Calculated properties

α-cristobalite SiO₂(101) surface with 4.9 F atoms per nm², C atom (bonded to H, O and 2 C) of intact adsorbed AlMe2(OiPr), surface coverage 0.61 nm⁻² by r2SCAN ΔSCF on r2SCAN+rVV10 geometries (remark: its lab check passed, but had no case like this) → C 1s core ionization energy (relative to the vacuum level of the surface with no adsorbate, calibrated using one experimental peak) 293.27 eV
bare m-HfO₂(1̄11) surface, C atom (in C9H21O3Ti; bonded to 3 H and C; one of 6 alike) of the adsorbed product of the step Ti(OiPr)4 → Ti(OiPr)3* + OiPr*, surface coverage 0.76 nm⁻² by r2SCAN ΔSCF on r2SCAN+rVV10 geometries (remark: its lab check passed, but had no case like this; the product may have lower forms) → C 1s core ionization energy (relative to the vacuum level of the surface with no adsorbate, calibrated using one experimental peak) 290.16 eV
Ru(0001) with a quarter monolayer of atomic oxygen adsorbed at hcp hollows in a (2×2) arrangement, C atom (bonded to 3 F, and to Ru of the surface) of intact adsorbed CF3, surface coverage 0.99 nm⁻² by PBEsol ΔSCF on r2SCAN+rVV10 geometries (remark: its lab check passed, but had no case like this) → C 1s core-level binding energy (CLBE, Fermi-level reference, aligned to one measured peak) 288.97 eV
Cl-capped Si(111) with Cl bonded 1:1 to the top-layer Si atoms, C atom (in CH3; bonded to 3 H, and to Si of the surface) of reacted AlMe2(OiPr) (split into C4H10AlClO (with Cl from the slab, with no bond to the surface) and CH3 (on Si)), surface coverage 0.87 nm⁻² by HSE06 ΔSCF on r2SCAN+rVV10 geometries (remark: its lab check passed, but had no case like this; other products may be lower) → C 1s core ionization energy (relative to the vacuum level of the surface with no adsorbate, calibrated using one experimental peak) 288.99 eV
hydroxylated α-Al₂O₃(11̄02) surface with 4.1 terminal and 4.1 bridging OH groups per nm², C atom (bonded to 3 H and C; 1.6 Å above the adsorbate-free surface's top heavy atom) of intact adsorbed acetylacetone (enol), surface coverage 0.82 nm⁻² by PBEsol ΔSCF on r2SCAN+rVV10 geometries (remark: at best metastable, as a reacted form is lower) → C 1s core ionization energy (relative to the vacuum level of the surface with no adsorbate, calibrated using one experimental peak) 290.06 eV
bare Ge(100) in the p(2×2) buckled-dimer reconstruction, C atom (bonded to 3 H and C; one of 2 alike) of intact adsorbed Ru(EtCp)2, surface coverage 0.78 nm⁻² by HSE06 ΔSCF on r2SCAN+rVV10 geometries (remark: its lab check passed, but had no case like this; partly dissociated, with a bond stretched by over 18%) → C 1s core ionization energy (relative to the vacuum level of the surface with no adsorbate, calibrated using one experimental peak) 289.95 eV
clean cubic TaN(100) in a distorted geometry, C atom (bonded to F and 2 C) of intact adsorbed hexafluorobutadiene, surface coverage 0.65 nm⁻² by RPBE ΔSCF on r2SCAN+rVV10 geometries (remark: its lab check passed, but had no case like this; the thin slab distorts; the surface is metastable, as it has a lower form; the slab is probably too thin, so it may be 0.4 eV off; at best metastable, as a reacted form is lower) → C 1s core-level binding energy (CLBE, Fermi-level reference, aligned to one measured peak) 286.72 eV
bare Cu(100), C atom (in CO; bonded to O, and to 4 Cu of the surface) of the adsorbed product of the step CoCp(CO)2 → Co(C5H5)(CO)* + CO*, coverage 0.99 per nm² by PBEsol ΔSCF on r2SCAN+rVV10 geometries (remark: its lab check passed, but had no case like this; the product may have lower forms) → C 1s core-level binding energy (CLBE, Fermi-level reference, aligned to one measured peak) 285.68 eV